Calculated properties

formula & symmetry & case & method & remark & result \\
\hline
beta-Ga2O3 & C2/m & N on O's site next to S on O's site, in its lowest form at each charge & r²SCAN & its two charges lie on unlike sites or axes; not checked against measurements & (+/3+) level relative to the valence band maximum 0.35 eV; pressure derivative of the (+3/+1) level position above the valence-band maximum -5 meV/GPa; pressure coefficient of the depth of the (+3/+1) charge transition level below the conduction band edge 50 meV/GPa \\
bare CoSi2(111), ending in a Si-Co-Si trilayer & - & I atom (bonded to Ti, and to Co and Si of the surface; one of 2 alike) of intact adsorbed TiI4, coverage 0.91 per nm² & PBEsol ΔSCF on r2SCAN+rVV10 geometries & not checked against measurements; partly dissociated, with a bond stretched by over 18%; at best metastable, as a reacted form is lower & core-level I 3d5/2 binding-energy shift (relative to I bonded to Ti in gaseous titanium tetraiodide, after adding the adsorbate-free surface's work function) -1.19 eV \\
hydroxylated hexagonal La2O3(0001), with 10.0 OH per nm² & - & reaction O-H* + WF6 → O-WF5* + HF (first ligand exchange), 1.20 nm² cell & r2SCAN+rVV10 & other bonds change too & zero-point energy correction to the transition-state energy relative to the separated reactants 0.02 eV; change in the reaction energy on including ZPE, for separated reactants going to separated products 0.01 eV \\
rock salt magnesium oxide & - & Na-on-Mg substitution neighboring the H interstitial (Na_{Mg}–H_{i}), charge 0, atom: O with 1 H at 0.97 Å, 5 Mg at 2.09 to 2.29 Å and 1 Na at 2.35 Å, 1.0 Å from the defect & PBEsol ΔSCF on r2SCAN geometries & such values missed their lab check & O 1s XPS chemical shift relative to the defect-free host 2.55 eV \\
GaN in the NaCl (B1) structure containing 4.17% strontium and 4.17% titanium on the metal sites & - & unstressed, disorder represented by a single Ga44Sr2Ti2N48 quasirandom cell & r²SCAN & the same calculation in r2SCAN+rVV10 missed its lab check & energy referenced to the wurtzite polymorph 835.8 meV per formula unit \\
theta-alumina & - & F-on-O substitution neighboring a N-on-O substitution (F_{O}–N_{O}), charge state -1, total spin 1/2, O sites with CN = 3 (avg. O–Al 1.83 Å) and CN = 4 (avg. 1.93 Å), point group ≈ C1 & HSE & this charge is never the stable one & summed spin population Σρ(Al) 0.56 electrons; summed spin population Σρ(F) 0.08 electrons; summed spin population Σρ(N) 0.00 electrons; summed spin population Σρ(O) 0.36 electrons \\
zinc blende cadmium telluride & - & In-on-Cd substitution neighboring a P-on-Te substitution (In_{Cd}–P_{Te}), charge 0, atom: P with 1 In at 2.51 Å and 3 Cd at 2.55 Å, part of the defect & HSE06 ΔSCF on r2SCAN geometries & such values missed their lab check, which had only other elements & P 2p XPS chemical shift vs. P on the Te site (q = -1) 0.68 eV \\
hexagonal gallium nitride & - & As-on-N substitution neighboring an As-on-N substitution (As_{N}–As_{N}), spin-polarized, total moment 1 μB at charge state +1 and 0 μB at charge state 0 & DD-r2SCAN & such values missed their lab check & relaxation energy in charge state +1, from the equilibrium geometry of charge state 0 0.54 eV; SHR in charge state +1, from the geometry of charge state 0 20; ħω_eff, charge state q = +1, along the +1/0 configuration coordinate 21 meV; relaxation energy in charge state 0, from the equilibrium geometry of charge state +1 0.65 eV; SHR in charge state 0, from the geometry of charge state +1 23; ħω_eff, charge state q = 0, along the +1/0 configuration coordinate 24 meV \\